Formula	Case	Functional	Remark	Intensity-weighted mean harmonic frequency [cm^-1]
alpha-cristobalite SiO2 (101) surface carrying 4.9 × 10¹⁴ single silanols/cm²	band of the C-C stretch of CH bonded to two C and Ru (mixed with the bend of CH bonded to two C and Ru; the lower in wavenumber of 2 such; 2 modes per cell) at the reacting site before the step O-Ru(EtCp)* + N2H4 → O-Ru(NHNH2)* + EtCpH (earlier: Ru(EtCp)(dmpd) binds at O-H and loses dmpd as Hdmpd; dmpd = 2,4-dimethylpentadienyl), in-plane cell area of 1.6 nm²	rev-vdW-DF2	such values missed their lab check in r2SCAN+rVV10	1350